1. Ta2RuNi5 in Cmmm, #65: r²SCAN incompressibility 250 GPa
2. CrFe2Pd8 in C2/m, #12: GGA-PBEsol (remark: not the ground state) lowest Γ-point phonon frequency excluding acoustic modes (imaginary reported as negative) 84.29 cm⁻¹